Computed values

Compound	Space group	Case	Method	Remark	Result
HfPtPdCu	I-4m2	+2.4% biaxial strain in the (001) plane, other dimensions held	r2SCAN meta-GGA	-	average nearest-neighbor distance 2.811 Å; minimum first-shell coordination distance d$_{min}$ of Pt 2.811 Å; d$_{max}$ from Pt to its first coordination shell 2.886 Å
Al$_2$S$_2$Te	I4$_1$md	-	r2SCAN meta-GGA	doubtful: two programs disagree under PBEsol	average nearest-neighbor distance 2.336 Å; unit cell dimension c 10.17 Å
Ag$_3$GeZr$_2$	Pmm2	in the Zr$_2$Zn$_3$Ge lattice	r2SCAN meta-GGA	-	average nearest-neighbor distance 2.580 Å; average nearest-neighbor distance at the 3-coordinate Ag site 2.461 Å
FeGa$_2$S$_4$	P$\bar{4}$2m	in the FeGa$_2$Se$_4$ lattice	r2SCAN meta-GGA	-	average nearest-neighbor distance 2.370 Å; average nearest-neighbor distance at the 3-coordinate S site 2.380 Å
AlGaY	P$\bar{6}$m2	in the YAlSi lattice	r2SCAN meta-GGA	-	average nearest-neighbor distance 2.647 Å; average nearest-neighbor distance at the 3-coordinate Ga site 2.405 Å
AgAlS$_2$	C2	in the AuAlS$_2$ lattice	GGA-PBEsol	-	average nearest-neighbor distance 2.303 Å; average nearest-neighbor distance at the 2-coordinate Ag site 2.460 Å
ordered WS$_{1.5}$Te$_{0.5}$	P3m1	+2% strain along [11$\bar{2}$0], no Poisson relaxation	r2SCAN+D3(BJ)	-	average nearest-neighbor distance 2.461 Å; minimum first-shell coordination distance d$_{min}$ of S 2.405 Å; d$_{max}$ from S to its first coordination shell 2.438 Å
K2LaYO4	P2/m	+2.25% shear strain between [010] and [001]	r2SCAN meta-GGA	-	average nearest-neighbor distance 2.454 Å; minimum first-shell coordination distance d$_{min}$ of La 2.426 Å; d$_{max}$ from La to its first coordination shell 2.446 Å
As$_2$Sr$_3$	P$\bar{3}$m1	in the Sr$_3$P$_2$ lattice	GGA-PBEsol	-	average nearest-neighbor distance 3.060 Å; average nearest-neighbor distance at the 8-coordinate As site 3.171 Å
NiAs-type STi	-	-2.4% biaxial strain in (10$\bar{1}$0), no Poisson relaxation	r2SCAN meta-GGA	-	average nearest-neighbor distance 2.431 Å; minimum first-shell coordination distance d$_{min}$ of S 2.431 Å; d$_{max}$ from S to its first coordination shell 2.441 Å
stannite-type Cu$_2$GeSe$_4$Zn	-	strained +1.8% in shear between [001] and [100]	r2SCAN meta-GGA	-	average nearest-neighbor distance 2.402 Å; minimum first-shell coordination distance d$_{min}$ of Se 2.389 Å; d$_{max}$ from Se to its first coordination shell 2.481 Å
ordered In$_{0.5}$Ga$_{0.25}$Al$_{0.25}$As	R3m	in the In$_2$GaAlP$_4$ lattice	r2SCAN meta-GGA	-	average nearest-neighbor distance 2.417 Å; average nearest-neighbor distance at the 4-coordinate As site 2.465 Å
HfTiAl2	P4/mmm	+1.5% shear strain between [001] and [110]	r2SCAN meta-GGA	-	average nearest-neighbor distance 2.896 Å; minimum first-shell coordination distance d$_{min}$ of Ti 2.896 Å; d$_{max}$ from Ti to its first coordination shell 2.927 Å
Br$_2$ClRb$_3$	Cmcm	in the Cs$_3$Br$_2$Cl lattice	r2SCAN meta-GGA	-	average nearest-neighbor distance 3.563 Å; average nearest-neighbor distance at the 6-coordinate Rb site 3.608 Å
HfNi$_2$Si$_2$	I4/mmm	+2% strain along [001], no Poisson relaxation	r2SCAN meta-GGA	-	average nearest-neighbor distance 2.387 Å; minimum first-shell coordination distance d$_{min}$ of Hf 2.879 Å; d$_{max}$ from Hf to its first coordination shell 3.080 Å
KTiF5	Immm	at the lattice parameters of KZrF5	r2SCAN meta-GGA	-	average nearest-neighbor distance 2.000 Å; average nearest-neighbor distance at the 6-coordinate Ti site 1.923 Å
IrRhRuTa	Pmmm	in the TaRuIrCo lattice	r2SCAN meta-GGA	-	average nearest-neighbor distance 2.673 Å; average nearest-neighbor distance at the 12-coordinate Rh site 2.689 Å
SeSnTe	C2/m	in the PtSeTe lattice	GGA-PBEsol	-	average nearest-neighbor distance 2.726 Å; average nearest-neighbor distance at the 6-coordinate Sn site 2.766 Å
Ta$_3$V$_2$	R$\bar{3}$m	in the V$_2$Mo$_3$ lattice	r2SCAN meta-GGA	-	average nearest-neighbor distance 2.615 Å; average nearest-neighbor distance at the 8-coordinate Ta site 2.693 Å
CGe$_4$Sn	I$\bar{4}$m2	+1.5% biaxial strain in (001), no Poisson relaxation	r2SCAN meta-GGA	-	average nearest-neighbor distance 2.348 Å; minimum first-shell coordination distance d$_{min}$ of C 2.215 Å; d$_{max}$ from C to its first coordination shell 2.215 Å
ordered Ga$_{0.5}$Al$_{0.5}$As$_{0.5}$Sb$_{0.5}$	Pmm2	-1.5% biaxial strain in (001), no Poisson relaxation	r2SCAN meta-GGA	-	average nearest-neighbor distance 2.503 Å; minimum first-shell coordination distance d$_{min}$ of Ga 2.481 Å; d$_{max}$ from Ga to its first coordination shell 2.596 Å
LiIrSe2	R-3m	at the lattice parameters of LiIrS2	r2SCAN meta-GGA	-	average nearest-neighbor distance 2.495 Å; average nearest-neighbor distance at the 6-coordinate Se site 2.528 Å
Nb2PdSi2	Immm	+1.5% uniaxial strain along [100], other dimensions held	r2SCAN meta-GGA	-	average nearest-neighbor distance 2.505 Å; minimum first-shell coordination distance d$_{min}$ of Nb 2.715 Å; d$_{max}$ from Nb to its first coordination shell 3.337 Å
AsAu	P$\bar{3}$m1	in the PtAs lattice	r2SCAN meta-GGA	-	average nearest-neighbor distance 2.392 Å; average nearest-neighbor distance at the 3-coordinate Au site 2.453 Å